DFT (LDA) gives wurtzite GaN with Li on 2.08% of the cation sites and Hf on 4.17% of the cation sites (stress-free, one quasi-random Ga45Hf2LiN48 cell, single domain) (remark: the same calculation in r2SCAN+rVV10 missed its lab check) a piezoelectric strain constant d33 of 3.6 pm/V, a piezoelectric strain constant d31 of -1.8 pm/V, a piezoelectric strain constant d15 of -3.5 pm/V and a d33,f of a substrate-clamped film along the c axis of 2.59 pm/V.